Simulation summary

La3Ti2AlO9 [P-3m1] was studied in SevenNet-0 (machine-learned potential), where its volume per atom equals 12 Å³/atom.